First-principles data

| crystal | case | functional | remark | result |
|---|---|---|---|---|
| amorphous In-Ga-Zn oxide (In:Ga:Zn = 4:1:1) | In atom (bonded to 5 O and 1 H; to 6 O without the defect; 1.96 Å from the defect) at an O vacancy holding one H (charge +1; as H on metal; the missing O was bonded to 3 In and 1 Ga; nearest metals In at 2.2 Å, In at 2.3 Å, Zn at 2.8 Å, In at 2.8 Å and Ga at 3.3 Å) | r2SCAN | such values missed their lab check, which had only other elements; a learned potential made the glass | nuclear quadrupole interaction constant C_Q(¹¹⁵In) 108 MHz; electric field gradient asymmetry parameter 0.16 |
| amorphous InGaZnO4 | In atom (neighbours O at 2.02, 2.10, 2.16, 2.17 and 2.22 Å; nearest metal Ga at 2.92 Å; 2.42 Å from the defect) at an O vacancy (charge +2; the missing O was bonded to 3 In and 1 Ga; nearest metals Ga at 2.1 Å, In at 2.3 Å, In at 2.4 Å, In at 2.5 Å and Zn at 3.1 Å) | LAK on r2SCAN geometries | such values missed their lab check, which had only other elements; a learned potential made the glass; includes a lasting rearrangement of the glass; the sign means little, as η is near 1 | nuclear quadrupole interaction constant C_Q(¹¹⁵In) -178 MHz; electric field gradient asymmetry parameter 0.96 |
| amorphous phase of In-Ga-Zn-O with 4:2:3 cation stoichiometry | In atom (bonded to 5 O; to 6 O without the defect; 2.52 Å from the defect) at an O vacancy (charge +2; the missing O was bonded to 2 In, 1 Ga and 1 Zn; nearest metals Ga at 2.1 Å, In at 2.4 Å, In at 2.5 Å, Zn at 2.7 Å and In at 3.0 Å) | r2SCAN | such values missed their lab check, which had only other elements; a learned potential made the glass | nuclear quadrupole interaction constant C_Q(¹¹⁵In) -133 MHz; electric field gradient asymmetry parameter 0.85 |
| amorphous phase of In-Ga-Zn-O with 3:1:2 cation stoichiometry | In atom (bonded to 6 O at 2.14 to 2.38 Å), sample 7, generated by quenching, no defect introduced | HSE06 on r2SCAN geometries | such values missed their lab check, which had only other elements; a learned potential made the glass | nuclear quadrupole interaction constant C_Q(¹¹⁵In) -139 MHz |
| non-crystalline In-Zn oxide of metal composition In:Zn = 1:2 | In atom (bonded to 4 O at 2.03 to 2.15 Å), sample 2, generated by quenching, no defect introduced | HSE06 on r2SCAN geometries | such values missed their lab check, which had only other elements; a learned potential made the glass | nuclear quadrupole interaction constant C_Q(¹¹⁵In) 230 MHz |
| amorphous In-Ga oxide (In:Ga = 3:1) | In atom (bonded to 5 O; 2.78 Å from the defect) at interstitial H (charge -1; as a hydroxyl; nearest metals In at 2.6 Å, Ga at 2.6 Å, In at 2.8 Å, In at 2.8 Å and In at 3.1 Å) | HSE06 on r2SCAN geometries | such values missed their lab check, which had only other elements; a learned potential made the glass; it may ionize in a larger cell; metals trap two of the electrons, and in HSE06 such forms are almost never as stable as charge +1; includes a lasting rearrangement of the glass; the sign means little, as η is near 1 | nuclear quadrupole interaction constant C_Q(¹¹⁵In) -150 MHz |
| amorphous form of In2O3 | In atom (bonded to 6 O at 2.07 to 2.37 Å), sample 2, generated by quenching, no defect introduced | r2SCAN | such values missed their lab check, which had only other elements; a learned potential made the glass | nuclear quadrupole interaction constant C_Q(¹¹⁵In) 122 MHz; electric field gradient asymmetry parameter 0.14 |
| amorphous phase of In-Ga-Zn-O with 1:1:2 cation stoichiometry | In atom (bonded to 6 O at 2.10 to 2.31 Å), sample 6, generated by quenching, no defect introduced | LAK on r2SCAN geometries | such values missed their lab check, which had only other elements; a learned potential made the glass | nuclear quadrupole interaction constant C_Q(¹¹⁵In) 314 MHz |
| amorphous phase of In-Ga-Zn-O with 1:2:1 cation stoichiometry | In atom (with a share of the trapped electrons; neighbours O at 2.15, 2.17 and 2.18 Å; H at 2.43 Å; nearest metal Ga at 2.68 Å; 1.63 Å from the defect) at an O vacancy holding one H (charge -1; as H on metal; the missing O was bonded to 1 In and 2 Ga; nearest metals In at 1.6 Å, Ga at 1.7 Å, Ga at 2.0 Å, Zn at 3.4 Å and In at 3.8 Å) | r2SCAN | such values missed their lab check, which had only other elements; a learned potential made the glass; metals trap two of the electrons, and in HSE06 such forms are almost never as stable as charge +1 | nuclear quadrupole interaction constant C_Q(¹¹⁵In) -382 MHz; electric field gradient asymmetry parameter 0.47 |
| non-crystalline In-Ga oxide of metal composition In:Ga = 1:1 | In atom (bonded to 5 O; to 6 O without the defect; 2.99 Å from the defect) at interstitial H (charge -1; as a hydroxyl; nearest metals Ga at 2.5 Å, In at 2.6 Å, In at 2.8 Å, In at 2.9 Å and In at 3.0 Å) | HSE06 on r2SCAN geometries | such values missed their lab check, which had only other elements; a learned potential made the glass; metals trap two of the electrons, and in HSE06 such forms are almost never as stable as charge +1; includes a lasting rearrangement of the glass | nuclear quadrupole interaction constant C_Q(¹¹⁵In) 304 MHz |
| amorphous phase of In-Ga-Zn-O with 1:1:4 cation stoichiometry | In atom (bonded to 5 O; 2.92 Å from the defect) at interstitial H (charge +1; as a hydroxyl; nearest metals Zn at 2.5 Å, In at 2.6 Å, Ga at 2.7 Å, In at 2.8 Å and Zn at 2.9 Å) | LAK on r2SCAN geometries | such values missed their lab check, which had only other elements; a learned potential made the glass | nuclear quadrupole interaction constant C_Q(¹¹⁵In) -200 MHz |
| amorphous phase of In-Ga-Zn-O with 2:1:1 cation stoichiometry | In atom (bonded to 6 O at 2.14 to 2.29 Å), sample 5, generated by quenching, no defect introduced | r2SCAN | such values missed their lab check, which had only other elements; a learned potential made the glass; the sign means little, as η is near 1 | nuclear quadrupole interaction constant C_Q(¹¹⁵In) 92 MHz; electric field gradient asymmetry parameter 1 |
| amorphous phase of In-Ga-Zn-O with 1:3:6 cation stoichiometry | In atom (bonded to 4 O and 1 H; to 5 O without the defect; 1.92 Å from the defect) at an O vacancy holding one H (charge +1; as H on metal; the missing O was bonded to 1 In and 2 Zn; nearest metals Zn at 1.9 Å, In at 2.1 Å, Zn at 2.4 Å, Zn at 3.0 Å and Zn at 3.0 Å) | LAK on r2SCAN geometries | such values missed their lab check, which had only other elements; a learned potential made the glass | nuclear quadrupole interaction constant C_Q(¹¹⁵In) -305 MHz |
| amorphous In-Ga-Zn oxide (In:Ga:Zn = 10:1:1) | In atom (bonded to 6 O at 2.13 to 2.41 Å), defect-free, quenched sample 3 | r2SCAN | such values missed their lab check, which had only other elements; a learned potential made the glass; the sign means little, as η is near 1 | nuclear quadrupole interaction constant C_Q(¹¹⁵In) 75 MHz; electric field gradient asymmetry parameter 0.97 |
| non-crystalline In-Zn oxide of metal composition In:Zn = 1:3 | In atom (bonded to 5 O; 3.80 Å from the defect) at an O vacancy (charge +2; the missing O was bonded to 4 Zn; nearest metals Zn at 2.4 Å, Zn at 2.5 Å, Zn at 2.5 Å, Zn at 2.6 Å and Zn at 2.8 Å) | LAK on r2SCAN geometries | such values missed their lab check, which had only other elements; a learned potential made the glass | nuclear quadrupole interaction constant C_Q(¹¹⁵In) 159 MHz |
| amorphous phase of In-Ga-Zn-O with 2:2:1 cation stoichiometry | In atom (bonded to 6 O; 3.88 Å from the defect) at interstitial H (charge +1; as a hydroxyl; nearest metals In at 2.3 Å, Ga at 2.6 Å, In at 2.6 Å, In at 2.7 Å and Ga at 2.9 Å) | HSE06 on r2SCAN geometries | such values missed their lab check, which had only other elements; a learned potential made the glass | nuclear quadrupole interaction constant C_Q(¹¹⁵In) -158 MHz |
| amorphous In-Ga-Zn oxide (In:Ga:Zn = 5:1:6) | In atom (with a share of the trapped electrons; neighbours O at 2.07, 2.20 and 2.41 Å; H at 2.19 Å; nearest metal Zn at 2.61 Å; 2.18 Å from the defect) at an O vacancy holding one H (charge -1; as H on metal; the missing O was bonded to 1 In, 1 Ga and 1 Zn; nearest metals Ga at 1.6 Å, In at 2.2 Å, Zn at 2.9 Å, In at 3.3 Å and In at 3.5 Å) | HSE06 on r2SCAN geometries | such values missed their lab check, which had only other elements; a learned potential made the glass; it may ionize in a larger cell; metals trap two of the electrons, and in HSE06 such forms are almost never as stable as charge +1 | nuclear quadrupole interaction constant C_Q(¹¹⁵In) -313 MHz; electric field gradient asymmetry parameter 0.46 |
| non-crystalline In-Zn oxide of metal composition In:Zn = 5:1 | In atom (bonded to 6 O at 2.06 to 2.33 Å), sample 2, generated by quenching, no defect introduced | LAK on r2SCAN geometries | such values missed their lab check, which had only other elements; a learned potential made the glass | nuclear quadrupole interaction constant C_Q(¹¹⁵In) 219 MHz |
| amorphous phase of In-Ga-Zn-O with 3:1:1 cation stoichiometry | In atom (bonded to 5 O; 3.15 Å from the defect) at an O vacancy (charge +2; the missing O was bonded to 3 In; nearest metals In at 2.6 Å, In at 2.6 Å, In at 2.7 Å, In at 3.1 Å and In at 3.5 Å) | HSE06 on r2SCAN geometries | such values missed their lab check, which had only other elements; a learned potential made the glass | nuclear quadrupole interaction constant C_Q(¹¹⁵In) -117 MHz |
| amorphous phase of In-Ga-Zn-O with 1:3:2 cation stoichiometry | In atom (bonded to 6 O; 3.89 Å from the defect) at an O vacancy holding two H (charge +2; as one H on metal and a hydroxyl; the missing O was bonded to 2 In and 1 Ga; nearest metals Ga at 1.9 Å, In at 2.1 Å, In at 2.2 Å, Ga at 3.2 Å and Ga at 3.2 Å) | LAK on r2SCAN geometries | such values missed their lab check, which had only other elements; a learned potential made the glass | nuclear quadrupole interaction constant C_Q(¹¹⁵In) -262 MHz |
| amorphous phase of In-Ga-Zn-O with 3:2:1 cation stoichiometry | In atom (bonded to 5 O at 2.06 to 2.44 Å), sample 2, generated by quenching, no defect introduced | r2SCAN with semicore states | such values missed their lab check, which had only other elements; a learned potential made the glass; the sign means little, as η is near 1 | nuclear quadrupole interaction constant C_Q(¹¹⁵In) -209 MHz |
| amorphous phase of In-Ga-Zn-O with 1:4:1 cation stoichiometry | In atom (bonded to 5 O at 2.02 to 2.24 Å), sample 1, generated by quenching, no defect introduced | LAK on r2SCAN geometries | such values missed their lab check, which had only other elements; a learned potential made the glass | nuclear quadrupole interaction constant C_Q(¹¹⁵In) 142 MHz |
| amorphous phase of In-Ga-Zn-O with 2:1:2 cation stoichiometry | In atom (bonded to 5 O and 1 H; to 6 O without the defect; 2.31 Å from the defect) at an O vacancy holding one H (charge -1; as H on metal; the missing O was bonded to 2 In, 1 Ga and 1 Zn; nearest metals Zn at 1.9 Å, In at 2.0 Å, In at 2.5 Å, Ga at 2.6 Å and Zn at 3.2 Å) | LAK on r2SCAN geometries | such values missed their lab check, which had only other elements; a learned potential made the glass; metals trap two of the electrons, and in HSE06 such forms are almost never as stable as charge +1 | nuclear quadrupole interaction constant C_Q(¹¹⁵In) 197 MHz |
| amorphous phase of In-Ga-Zn-O with 2:3:1 cation stoichiometry | In atom (bonded to 5 O at 2.08 to 2.20 Å), sample 1, generated by quenching, no defect introduced | LAK on r2SCAN geometries | such values missed their lab check, which had only other elements; a learned potential made the glass | nuclear quadrupole interaction constant C_Q(¹¹⁵In) 154 MHz |
| amorphous phase of In-Ga-Zn-O with 5:1:3 cation stoichiometry | In atom (bonded to 5 O; 3.59 Å from the defect) at an O vacancy holding two H (charge 0; as two H on metals; the missing O was bonded to 3 In and 1 Zn; nearest metals In at 2.0 Å, In at 2.5 Å, Zn at 2.5 Å, In at 2.7 Å and In at 2.8 Å) | HSE06 on r2SCAN geometries | such values missed their lab check, which had only other elements; a learned potential made the glass; includes a lasting rearrangement of the glass | nuclear quadrupole interaction constant C_Q(¹¹⁵In) -77 MHz |
| non-crystalline In-Zn oxide of metal composition In:Zn = 1:1 | In atom (bonded to 5 O at 2.03 to 2.28 Å), sample 1, generated by quenching, no defect introduced | HSE06 on r2SCAN geometries | such values missed their lab check, which had only other elements; a learned potential made the glass; the sign means little, as η is near 1 | nuclear quadrupole interaction constant C_Q(¹¹⁵In) -264 MHz |